DFT results

amorphous InGaZnO4 of low density (5.53 g/cm³), O atom (bonded to 3 Ga; to 4 Ga without the defect; 2.21 Å from the defect) at an O vacancy (charge +2; the missing O was bonded to 3 Ga and 1 Zn; nearest metals Ga at 2.1 Å, Zn at 2.3 Å, Ga at 2.4 Å, Ga at 2.4 Å and Ga at 3.1 Å) | r2SCAN (remark: such values missed their lab check; a learned potential made the glass) | NQCC C_Q for ¹⁷O: 5.09 MHz | electric field gradient asymmetry parameter: 0.17